HSE06 predicts that a (001)-oriented MgGa12 surface (Im-3) (7.7 Å thick film) (remark: doubtful) has a DOS within ~0.2 eV of EF of 0.309 states/eV per atom. BEEF-vdW gives the (110) surface of Mg3Zn2Sn (P4/mmm) (4.7 Å film) (remark: doubtful) a DOS within ~0.2 eV of EF of 0.303 states/eV per atom. GGA-PBEsol predicts that the (110) surface of Ir4Rh5Ni (P4/mmm) (7.6 Å film) has a DOS within ~0.2 eV of EF of 1.707 states/eV per atom and a highest spin magnetic moment among all atomic sites of 0.000 μ_B. GGA-PBEsol predicts that a (100)-oriented HfPdCuSi2 surface (I-4m2) (3.8 Å thick film) has a DOS within ~0.2 eV of EF of 0.565 states/eV per atom. r²SCAN gives a (001)-oriented NbCo surface (Pnma) (7.5 Å thick film) a DOS within ~0.2 eV of EF of 0.892 states/eV per atom. HSE06 gives a (001)-oriented Au6Cu5 surface (Immm) (17.8 Å thick film) a DOS within ~0.2 eV of EF of 0.235 states/eV per atom. r²SCAN predicts that a (110)-oriented Sc2O surface (I41/amd) (10.8 Å thick film) has a DOS within ~0.2 eV of EF of 0.770 states/eV per atom. BEEF-vdW predicts that Sc3Pd7 (C2/m) has a DOS within ~0.2 eV of EF of 0.338 states/eV per atom. r2SCAN+SOC gives a (10-10)-oriented HfIrIn surface (P-62m) (22.1 Å thick film) a DOS within ~0.2 eV of EF of 0.373 states/eV per atom. v2-sregTM gives Mg4TiPt5 (P4/mmm) a DOS within ~0.2 eV of EF of 0.455 states/eV per atom. r²SCAN predicts that a (11-20)-oriented ZrAuCu surface (P-6m2) (8.9 Å thick film) has a DOS within ~0.2 eV of EF of 0.902 states/eV per atom. WC gives a (001)-oriented TiAgIn surface (C2/m) (9.6 Å thick film) (remark: doubtful: a label or description may not fit the structure that was computed) a DOS within ~0.2 eV of EF of 0.749 states/eV per atom, a near-EF spin polarization of 4.20 % and a highest spin magnetic moment among all atomic sites of 1.090 μ_B.